Calculated properties

K2SrNb2O7 (I4/mmm) / PBEsol / hole mass (harmonic mean over directions): 1.883 m_e / shear modulus (Hill average): 57.97 GPa / Young's modulus (Hill average): 146.5 GPa / elastic constant C11: 281.8 GPa / elastic constant C12: 52.24 GPa
Zr3TiO8 (P-43m), +1.2% biaxial strain in the (001) plane / HSE06 (remark: doubtful) / hole mass (harmonic mean over directions): 2.604 m_e
Ag3TlZrS4 (P-43m), biaxially strained by +1% in the (001) plane / r²SCAN / hole mass (harmonic mean over directions): 0.824 m_e / energy relative to the unstrained cell: 0.971 meV/atom / mean in-plane stress, positive in tension: 0.605 GPa
CH3F2NOS (P-1), P = 1 GPa / r²SCAN+D4 (remark: doubtful) / hole mass (harmonic mean over directions): 6.046 m_e